Computed values

formula, symmetry, theory, result
Na3LaAc2Te6, C2/m, PET-OMat-S (machine-learned potential), shear modulus (VRH average) 13.51 GPa; E_Hill 34.21 GPa; highest Γ-point phonon frequency of the simulation cell 140.1 cm-1; mixing energy relative to NaAcTe2 and NaLaTe2 in the R-3m structure 1.560 meV/atom; ν (Hill average) 0.266; longitudinal wave speed c_L in a polycrystal 2.807 km/s
Ge2S3Se, Pm, rVV10, shear modulus (VRH average) 20.14 GPa; E_Hill 51.62 GPa; ν (Hill average) 0.282
ordered Sr3Si0.5Ge0.5O, Imm2, MACE-MPA-0+D3(BJ) (machine-learned potential), shear modulus (VRH average) 28.57 GPa; E_Hill 73.29 GPa; highest Γ-point phonon frequency of the simulation cell 334.2 cm-1; mixing energy relative to Sr3SiO and Sr3GeO in the Imma structure -3.195 meV/atom; ν (Hill average) 0.283; longitudinal wave speed c_L in a polycrystal 4.626 km/s
Cu-Ni-Sn compound Cu2Ni3Sn2, R-3m, MACE-MPA-0 (machine-learned potential), shear modulus (VRH average) 25.28 GPa; E_Hill 70.54 GPa; elastic modulus C11 203.4 GPa; elastic modulus C12 130.4 GPa; elastic modulus C13 42.72 GPa; elastic modulus C33 188.9 GPa